First-principles data

Within r2SCAN with HSE06 band edges, a substitutional Ta impurity at the U site in tetragonal ULi4O5 (space group I4/m) (in the growth that favours it most) is found to have a formation energy with the Fermi level at midgap of 0.51 eV.